{"formula": "clean W(110) surface", "case": "reaction C3H7O* → C3H7* + O* at a full inhibitor layer of isopropanol (bound by iPrOH → C3H7O* + ½ H2; 4.0 per nm²), 1.48 nm² cell", "xc": "RPBE//r²SCAN+rVV10", "remark": "r2SCAN+rVV10 missed its lab check on layers' densities and losses; the products may lie far above their lowest places", "reaction energy (to the adsorbed products) [eV]": -0.33}
{"formula": "clean Co(0001) surface", "case": "reaction Ru(tmm)(CO)3 → Ru(tmm)(CO)2* + CO* (Ru(tmm)(CO)3 = tricarbonyl(trimethylenemethane)ruthenium) at a full inhibitor layer of trimethoxy(propyl)silane (bound by Si(nPr)(OMe)3 → SiC6H15O3* + ½ H2; 1.4 per nm²), 1.47 nm² cell", "xc": "optB88-vdW//r²SCAN+rVV10", "remark": "not checked against measurements; the inhibitors move aside, over an unknown barrier", "reaction energy (from the separated reactants to the adsorbed products) [eV]": -2.26}